First-principles data

Crystal; Method; Result
Fd-3m Si(111) on P-6c2 BaTiSi3O9(0001); r²SCAN+rVV10 with HSE06 band edges; "valence offset (film less substrate) 3.10 eV; conduction offset (film less substrate) -0.85 eV"
trigonal GST(0001)/tetragonal hafnium oxide (101) junction; r²SCAN+rVV10 with HSE06 band edges; "valence offset (film less substrate) 3.64 eV; conduction offset (film less substrate) -2.33 eV"
I-42d CuAlTe2(001) on Pbam PbZrO3(001); r²SCAN+rVV10 with HSE06 band edges; "valence offset (film less substrate) 0.02 eV; conduction offset (film less substrate) -1.40 eV"
Pm-3m SrTiO3(110) on R3c BiAlO3(11-20); r²SCAN+rVV10 with HSE06 band edges; valence offset (film less substrate) -0.06 eV